DFT results

When a Si dangling bond (backed by two Si and one Ge, a model of the Pb1 centre) with Sb in place of the Si near the interface of SiO<sub>2</sub>/Si<sub>0.75</sub>Ge<sub>0.25</sub>(001) strained to Si (1.0 Å into the Si0.75Ge0.25 from interface 1) is calculated with r2SCAN (remark: one site in one model; not checked against measurements), the passivation reaction energy (negative if exothermic) exchanging atoms with rhombohedral Sb and Si (Fermi level at mid-gap of Si0.75Ge0.25) is -0.71 eV.
We ran HISS on Sb incorporated in place of trivalent Si (bonded to three Si) near the interface of the Al<sub>2</sub>O<sub>3</sub>/Si(001) stack (0.9 Å into the Si from interface 1, the upper (001) face of Si against Al2O3) (remark: one site in one model; not checked against measurements) and found that its passivation reaction energy (negative if exothermic) exchanging atoms with rhombohedral Sb and Si (Fermi level at mid-gap of Si) is -0.73 eV.